Simulation summary

[r2SCAN with spin-orbit coupling] Bi28Mo2O47 [No. 1]: share of Rashba's pattern in the conduction edge's spins in r2SCAN = 30 %, share of the conduction edge's spins on one axis in r2SCAN = 99 %, overall share of the conduction edge's spins on one axis in r2SCAN = 83 %, valley splitting of the valence edge in r2SCAN = 0.000 meV
[r2SCAN with spin-orbit coupling] CdAlSbSe [No. 160]: share of Rashba's pattern in the conduction edge's spins in r2SCAN = 100 %, share of the conduction edge's spins on one axis in r2SCAN = 50 %, overall share of the conduction edge's spins on one axis in r2SCAN = 50 %, valley splitting of the valence edge in r2SCAN = 0.000 meV